Calculated properties

rhombohedral MgCN2 (R-3m) by r2SCAN → lowest Γ-point phonon frequency excluding acoustic modes (imaginary reported as negative) 261.3 1/cm, lattice thermal conductivity κ_⊥ (normal to c) at 300 K 24.11 W m-1 K-1
tetragonal HgAg2GeTe4 (I-42m), biaxially strained by +1% in the (100) plane by PBEsol → lowest Γ-point phonon frequency excluding acoustic modes (imaginary reported as negative) 24.14 1/cm